Calculations on the (110) surface of HfTa3WC5 (space group I4mm) (6.7 Å film) with r²SCAN yield a theoretical band gap of 0.00 eV.